{"formula": "Fe2Mn3Ge3", "sg": "P63/mcm, no. 193", "case": "double counting: fixed, kelvin: 600", "xc": "r2SCAN+DMFT at 600 K with a fixed double counting", "magnetic ions' share of the states at the poorer edge of the gap by DMFT, taken as 0 if there is no gap or a wide band sets it [%]": 0.00}
{"formula": "GaTi2C MAX phase(10-10) slab", "xc": "the study of adsorption in HSE06+D4 (starting from r2SCAN's structures)", "adsorption energy of H by HSE06+D4 [eV]": -0.869}
{"formula": "Ag3Pd4", "sg": "C2/m, no. 12", "xc": "r2SCAN meta-GGA", "volume [Å³ per atom]": 16}
{"formula": "chalcopyrite LiInTe2", "sg": "I-42d", "experimental value": "density 4.87 g/cm³ (tetragonal)", "xc": "r2SCAN+rVV10", "density [g/cm³]": 4.77, "energy above competing phases [meV/atom]": -33, "cohesive energy [eV/atom]": 3.05}
{"formula": "Ni4Nb4TaP4", "sg": "I4/m, no. 87", "xc": "r2SCAN meta-GGA", "share of the equilibrium shape on {001} [%]": 2.4}
{"formula": "BeTa2Si(012) slab", "sg": "P21/m, no. 11", "xc": "the study of adsorption in HSE06+D4 (starting from r2SCAN's structures)", "adsorption energy of H by HSE06+D4 [eV]": -1.35}
{"formula": "Ga2Sr3O6(101) slab", "sg": "I4/mmm, no. 139", "xc": "r2SCAN meta-GGA", "surface energy [J/m²]": 0.9}
{"formula": "Pr2PbO", "sg": "P4/nmm", "xc": "vdW-DF-cx", "density [g/cm³]": 8.34, "energy above competing phases [meV/atom]": -20, "states at Fermi level [per eV per atom]": 0.29}
{"formula": "Mg16SbS15(010) slab", "sg": "Fmm2, no. 42", "xc": "r2SCAN meta-GGA", "surface energy [J/m²]": 0.6}
{"formula": "In4CdP4S", "sg": "R3m, no. 160", "xc": "the study of doping limits (r2SCAN, against HSE06's band edges)", "n-type doping limit below the conduction-band bottom [eV]": -0.20, "p-type doping limit above the valence-band top [eV]": 0.38, "lower doping limit [eV]": -0.20}
{"formula": "ordered MgTe0.5Se0.5", "sg": "R3m, no. 160", "case": "O interstitial (O_i)", "xc": "r2SCAN+rVV10", "volume that one added O atom takes up [Å³]": -7.4, "change of the cell's net moment with one O atom added [μB]": 0.00}
{"formula": "Ni4DyCaP4(103) slab", "sg": "P4/mmm, no. 123", "xc": "r2SCAN meta-GGA", "adsorption energy of H by r2SCAN [eV]": 0.14, "adsorption energy of S by r2SCAN [eV]": -1.519, "adsorption energy of H less that of S by r2SCAN [eV]": 1.66}
{"formula": "In2Ta2NbSe6", "sg": "R32", "xc": "r2SCAN+rVV10", "magnetic moment [μB per atom]": 0.0}
{"formula": "GaSc3O6", "sg": "R-3, no. 148", "xc": "HSE06 hybrid DFT", "complexity factor of the electrons in HSE06": 2.3, "electron mass in HSE06, in the lightest direction [mₑ]": 2.88, "electron mass in HSE06, in the heaviest direction [mₑ]": 3.19, "least vertical distance from the electrons' band to the next, near its edge, in HSE06 [eV]": 0.15, "assured complexity factor of the electrons in HSE06": 2.3, "assured density-of-states mass of the electrons in HSE06 [mₑ]": 4.35}
{"formula": "CdCa2Te3", "sg": "Cc, no. 9", "xc": "r2SCAN+rVV10", "bulk modulus [GPa]": 31}
{"formula": "GaSiTe", "sg": "R-3m", "case": "(0001) surface", "xc": "r2SCAN meta-GGA", "surface energy [J/m²]": 0.0}
{"formula": "ZrO2", "sg": "Pca21", "case": "V on Zr's site", "xc": "the study of a defect (r2SCAN, along one configuration coordinate)", "width of the defect's emission band at half its height, at 300 K [eV]": 0.63, "defect's Huang-Rhys factor": 18.2}
{"formula": "HfB", "sg": "Cmcm, no. 63", "xc": "r2SCAN meta-GGA", "magnetic moment [μB per atom]": 0.0}
{"formula": "Ga5Pt3Ba", "sg": "Cmcm, no. 63", "xc": "r2SCAN meta-GGA", "magnetic moment [μB per atom]": 0.0}
{"formula": "Ir8Ni(301) slab", "sg": "I4/mmm, no. 139", "xc": "the study of adsorption in HSE06+D4 (starting from r2SCAN's structures)", "adsorption energy of H by HSE06+D4 [eV]": -0.79, "adsorption energy of CO by HSE06+D4 [eV]": -2.55, "adsorption energy of H less that of CO by HSE06+D4 [eV]": 1.75}
{"formula": "LaVO4", "sg": "P21/c", "xc": "r2SCAN, with faces that a learned potential relaxed and DFT didn't", "formation energy of a 5 nm particle, from slabs that a learned potential relaxed and DFT didn't [eV per atom]": -3.184}
{"formula": "Ti4Ga2AlGe5", "sg": "I-4m2", "case": "(118) surface", "xc": "r2SCAN meta-GGA", "surface energy [J/m²]": 1.5}
{"formula": "ZrTl2Te3", "sg": "P21/m, no. 11", "case": "start: r²SCAN", "xc": "GW (G₀W₀@r2SCAN)", "calculated band gap [eV]": 0.5}
{"formula": "wurtzite-stannite Cu2ZnGeS4", "sg": "Pmn21", "case": "(010) surface", "xc": "RPBE", "adsorption energy of O by RPBE [eV]": 2.17, "adsorption energy of OH by RPBE [eV]": 1.23, "adsorption energy of O less that of OH by RPBE [eV]": 0.94}
{"formula": "Mo24W7Ge(331) slab", "sg": "Fm-3m, no. 225", "xc": "r2SCAN meta-GGA", "surface energy [J/m²]": 3.2}
{"formula": "Sb3TeI4Cl3", "sg": "P3m1, no. 156", "xc": "r2SCAN meta-GGA", "electronic permittivity by r2SCAN": 6.87}
{"formula": "La15Ba8SbO32", "sg": "R-3m, no. 166", "xc": "HSE06 hybrid DFT", "volume [Å³ per atom]": 20}
{"formula": "LaMnSb3", "sg": "Pbcm", "xc": "r2SCAN+rVV10", "remark": "the magnetic order is undecided", "magnetic moment [μB per atom]": 0.7}
{"formula": "BeZnSi2N4", "sg": "Pc, no. 7", "xc": "r2SCAN meta-GGA", "electronic permittivity by r2SCAN": 4.56}
{"formula": "Co2O5P", "sg": "I41/amd, no. 141", "xc": "r2SCAN meta-GGA", "formation energy [eV per atom]": -1.8}
{"formula": "CuNbSi(112) slab", "sg": "P4/nmm, no. 129", "xc": "r2SCAN meta-GGA", "surface energy [J/m²]": 2.3}
{"formula": "B4C", "sg": "Cm, no. 8", "case": "substitutional Cr on the B site (CrB)", "xc": "r2SCAN, against HSE06's band edges", "defect's donor level, below the conduction-band bottom [eV]": 2.44, "defect's acceptor level, above the valence-band top [eV]": 2.72, "defect's deepest level, from the nearer band edge [eV]": 1.36}